First-principles data

Crystal  Symmetry  Theory  Calculated smallest valence-to-conduction band gap at the same k-point [eV]
MgSbAlTe4  I-4  PBE0  1.735
Si3O4  P21/c  HSE  1.374